Task: estimate the DFT-LDA result for CrGe₂(001) (Pnma, #62) (16.3 Å film).
Answer: computed band gap 0.00 eV